B2 YZn (Pm-3m), -3% uniaxial strain along [001]
functional: DFT-LDA
average DOS within approximately ±0.2 eV of the Fermi level: 1.141 states/eV per atom
mean Fermi velocity ⟨vF⟩: 2.798 10⁵ m/s
energy difference ΔE with respect to the unstrained lattice: 3.413 meV per atom
uniaxial stress (tension positive): -1.752 GPa

Pd2AuSbSn (P3m1, no. 156)
functional: DFT (PBE)
average DOS within approximately ±0.2 eV of the Fermi level: 0.396 states/eV per atom

bct indium, +3% strain along [100], no Poisson relaxation
functional: DFT (r2SCAN)
average DOS within approximately ±0.2 eV of the Fermi level: 0.434 states/eV per atom
mean Fermi velocity ⟨vF⟩: 15.32 10⁵ m/s
uniaxial stress (tension positive): 1.239 GPa

B2 IrAl (Pm-3m, no. 221)
functional: DFT (PBE)
remark: doubtful
average DOS within approximately ±0.2 eV of the Fermi level: 0.233 states/eV per atom
mean Fermi velocity ⟨vF⟩: 3.954 10⁵ m/s

gray tin (tin), uniaxial strain ε = -0.8% along [110]
functional: DFT (r2SCAN)
average DOS within approximately ±0.2 eV of the Fermi level: 0.030 states/eV per atom
energy difference ΔE with respect to the unstrained lattice: 0.469 meV per atom
uniaxial stress (tension positive): -0.524 GPa

rock-salt LaTe (Fm-3m), at 4.5 GPa
functional: DFT (PBE)
average DOS within approximately ±0.2 eV of the Fermi level: 0.657 states/eV per atom
mean Fermi velocity ⟨vF⟩: 6.724 10⁵ m/s
isotropically averaged Drude plasma energy: 5.100 eV
ρ0λ averaged over transport directions: 13.46 10⁻¹⁶ Ω m²

AgCuIn3 (P3m1, no. 156)
functional: AM05
average DOS within approximately ±0.2 eV of the Fermi level: 0.359 states/eV per atom

B2 LuAu (Pm-3m, no. 221)
functional: DFT (PBEsol)
average DOS within approximately ±0.2 eV of the Fermi level: 0.479 states/eV per atom
mean Fermi velocity ⟨vF⟩: 7.145 10⁵ m/s
Hill shear modulus: 41.93 GPa
isotropic Young's modulus in the Voigt–Reuss–Hill (VRH) scheme: 111.3 GPa
C11: 153.2 GPa
C12: 84.15 GPa

NbCu2Ir (P4/mmm, no. 123)
functional: DFT (r2SCAN)
average DOS within approximately ±0.2 eV of the Fermi level: 0.897 states/eV per atom
mean Fermi velocity ⟨vF⟩: 3.680 10⁵ m/s
Hill shear modulus: 48.03 GPa
isotropic Young's modulus in the Voigt–Reuss–Hill (VRH) scheme: 133.8 GPa
C11: 283.4 GPa
C12: 232.1 GPa

bcc sodium, -1% (110) biaxial strain
functional: rVV10
average DOS within approximately ±0.2 eV of the Fermi level: 0.441 states/eV per atom
mean Fermi velocity ⟨vF⟩: 10.93 10⁵ m/s
isotropically averaged Drude plasma energy: 6.192 eV
ρ0λ averaged over transport directions: 13.51 10⁻¹⁶ Ω m²
experiment: unstrained Na (Im-3m): plasma energy = 5.91 eV (from optical plasma edge, core polarisation neglected)

rock-salt ScSe (Fm-3m)
functional: DFT-LDA
average DOS within approximately ±0.2 eV of the Fermi level: 0.550 states/eV per atom
mean Fermi velocity ⟨vF⟩: 7.113 10⁵ m/s

TiTaCu2 (P-6m2, no. 187)
functional: r2SCAN+SOC
average DOS within approximately ±0.2 eV of the Fermi level: 0.960 states/eV per atom
mean Fermi velocity ⟨vF⟩: 2.713 10⁵ m/s